Simulation summary

Q: What does r2SCAN+rVV10 give for Ba3In2O5Cl2 (I4/mmm)?
A: The volumetric mass density is 5.88 g cm⁻³ and the cohesive energy is 5.00 eV per atom.

Task: estimate the r2SCAN+U+rVV10 result for orthorhombic InVCl3 (No. 74).
Answer: maximum altermagnetic spin splitting 0.10 eV, average altermagnetic spin splitting 0.018 eV and energy of the lowest non-altermagnetic order relative to the lowest altermagnetic order 8.7 meV per magnetic atom

Task: estimate the r2SCAN+rVV10 result for monoclinic K3Ru4P5 (No. 12).
Answer: V/N 21.3 Å³ per atom

Q: What does r2SCAN+U give for CaVO3 (C2/c)?
A: The largest atom-resolved magnetic moment is 0.75 μB, the volume magnetization μ0M is 0.00 T and the FM stabilisation energy against the most favourable competing order is -14 meV per magnetic atom.

Task: estimate the PBE result for tetragonal BaCu8As4 (No. 87).
Answer: ΔEf -0.22 eV per atom

Q: What does r²SCAN give for tetragonal Cr2Ga3 (No. 83)?
A: The bulk modulus B is 83 GPa.

Task: estimate the PBE result for orthorhombic FeGa2 (No. 70).
Answer: largest atom-resolved magnetic moment 1.31 μB, volume magnetization μ0M 0.00 T and FM stabilisation energy against the most favourable competing order -37 meV per magnetic atom

Task: estimate the r²SCAN result for Si3N4 (Pbam).
Answer: volumetric mass density 3.02 g cm⁻³, energy above the convex hull of competing phases 43 meV per atom and cohesive energy 5.98 eV per atom
Experiment gives Si3N4 (hexagonal) a cohesive energy of 5.93 eV per atom (atomization energy from thermochemical data at 298 K). Experiment gives Si3N4 (β, hexagonal, P63/m) a density of 3.19 g/cm³ (theoretical density).

Task: estimate the HSE06 result for CsCuF3 (C2/c).
Answer: V/N 19.4 Å³ per atom

Task: estimate the r²SCAN result for monoclinic Ba2LaBiO6 (No. 14).
Answer: O2 release energy 3.54 eV per molecule and first-step weight loss due to O2 release 2.2 %

Task: estimate the rev-vdW-DF2 result for monoclinic Sr2SbI3 (No. 12).
Answer: V/N 45.6 Å³ per atom

Q: What does LDA give for tetragonal LiTlO2 (No. 141) (compare: structure)?
A: The LDA-calculated energy gap is 0.38 eV.